InCu7O4 in #12, neutral Cu-site vacancy (site 2 of 4), 24-site supercell | GGA-PBEsol | average displacement of first-nearest-neighbor atoms away from the defect site: 0.051 Å | max. displacement of host atoms: 0.119 Å
HfZr2TiN4 in #139, neutral Ti antisite on the Hf site, 32-site supercell | GGA-PBEsol | average displacement of first-nearest-neighbor atoms away from the defect site: -0.015 Å | max. displacement of host atoms: 0.028 Å
LiNbO3-type lithium tantalate, neutral Li antisite on the Ta site, 40-site supercell | GGA-PBEsol | average displacement of first-nearest-neighbor atoms away from the defect site: 0.099 Å | max. displacement of host atoms: 0.255 Å
Hf3CN2 in #11, neutral C-site vacancy, 24-site supercell | r²SCAN | average displacement of first-nearest-neighbor atoms away from the defect site: 0.053 Å | max. displacement of host atoms: 0.066 Å
Ga5As4Sb in #8, neutral As antisite on the Ga site (site 5 of 5), 30-site supercell | GGA-PBEsol | average displacement of first-nearest-neighbor atoms away from the defect site: 0.100 Å | max. displacement of host atoms: 0.154 Å
high-temperature clinopyroxene LiCrSi2O6, neutral Si-site vacancy, 40-site supercell | r²SCAN | average displacement of first-nearest-neighbor atoms away from the defect site: 0.177 Å | max. displacement of host atoms: 1.673 Å
InGaAlAs3 in Imm2, neutral Al vacancy, 30-atom cell | r²SCAN | average displacement of first-nearest-neighbor atoms away from the defect site: -0.182 Å | max. displacement of host atoms: 0.252 Å
SnSi3Ge4 in Pmm2, neutral Sn-on-Ge antisite (next to 2 Si and 2 Sn), 32-atom cell | GGA-PBEsol | average displacement of first-nearest-neighbor atoms away from the defect site: 0.128 Å | max. displacement of host atoms: 0.134 Å
Zr2Co2PSb in #160, neutral Co-site vacancy (next to 1 P, 3 Sb and 4 Zr), 24-site supercell | GGA-PBE | average displacement of first-nearest-neighbor atoms away from the defect site: -0.038 Å | max. displacement of host atoms: 0.170 Å
MoWS2Te2 in #187, neutral Te-site vacancy, (0001) biaxial strain ε = -0.75% (indexed on the ordered crystal's axes), 24 atoms per cell | PBE+D3(BJ) | average displacement of first-nearest-neighbor atoms away from the defect site: -0.090 Å | max. displacement of host atoms: 0.126 Å
15R-silicon carbide, neutral C-site vacancy (site 4 of 5), 40-site supercell | GGA-PBEsol | average displacement of first-nearest-neighbor atoms away from the defect site: 0.002 Å | max. displacement of host atoms: 0.075 Å
HfTiSi4 in F222, neutral Ti vacancy, 36-atom cell | GGA-PBEsol | average displacement of first-nearest-neighbor atoms away from the defect site: -0.009 Å | max. displacement of host atoms: 0.092 Å
cubic perovskite lithium barium fluoride, neutral Ba-site vacancy, 40-site supercell | r²SCAN | average displacement of first-nearest-neighbor atoms away from the defect site: 0.122 Å | max. displacement of host atoms: 0.122 Å
YSc2InN4 in #25, neutral Y antisite on the Sc site (site 1 of 2), 32-site supercell | GGA-PBE | average displacement of first-nearest-neighbor atoms away from the defect site: 0.063 Å | max. displacement of host atoms: 0.068 Å
TaVC2 in P4/mmm, neutral Ta vacancy, 32-atom cell | r²SCAN | average displacement of first-nearest-neighbor atoms away from the defect site: -0.021 Å | max. displacement of host atoms: 0.139 Å
TiMoN2 in #187, neutral Mo-site vacancy, 36-site supercell | LDA | average displacement of first-nearest-neighbor atoms away from the defect site: 0.125 Å | max. displacement of host atoms: 0.226 Å
Pb2SSe in P4/mmm, neutral S vacancy, 32-atom cell | GGA-PBEsol | average displacement of first-nearest-neighbor atoms away from the defect site: -0.071 Å | max. displacement of host atoms: 0.448 Å
WMoB4 in #164, neutral Mo-site vacancy, 48-site supercell | GGA-PBEsol | average displacement of first-nearest-neighbor atoms away from the defect site: -0.043 Å | max. displacement of host atoms: 0.081 Å
Y2Sc3N5 in R-3m, neutral Sc vacancy (site 2 of 2), 30-atom cell | GGA-PBEsol | average displacement of first-nearest-neighbor atoms away from the defect site: 0.175 Å | max. displacement of host atoms: 0.178 Å
InGa3AlN5 in Cm, neutral Ga vacancy (site 3 of 3), 30-atom cell | GGA-PBE | average displacement of first-nearest-neighbor atoms away from the defect site: 0.228 Å | max. displacement of host atoms: 0.238 Å
Si6GeC5 in #157, neutral Ge antisite on the C site (site 1 of 2), 36-site supercell | GGA-PBE | average displacement of first-nearest-neighbor atoms away from the defect site: 0.295 Å | max. displacement of host atoms: 0.328 Å
TaMoS2Se2 in P3m1, neutral Ta vacancy, 24-atom cell | PBE+D3(BJ) | average displacement of first-nearest-neighbor atoms away from the defect site: 0.026 Å | max. displacement of host atoms: 0.138 Å
In3P2Sb in #119, neutral In-site vacancy (next to 2 P and 2 Sb), 30-site supercell | GGA-PBEsol | average displacement of first-nearest-neighbor atoms away from the defect site: -0.427 Å | max. displacement of host atoms: 0.670 Å
Fe7Co in #139, neutral Fe-site vacancy (site 1 of 3), -2.4% biaxial strain in the (001) plane, 32-atom supercell | GGA-PBEsol | average displacement of first-nearest-neighbor atoms away from the defect site: -0.075 Å | max. displacement of host atoms: 0.075 Å